PBEsol+DMFT run on nickel carbide in P6_322, neutral native C interstitial (C_i), 24 atoms/cell finished: maximum long-time d-shell magnetic moment in the paramagnetic phase = 0.062 μ_B, highest instantaneous on-site magnetic moment of the d electrons = 1.070 μ_B
HSE06 run on In2GaAs3 in Cmc2_1 finished: computed band gap = 0.53 eV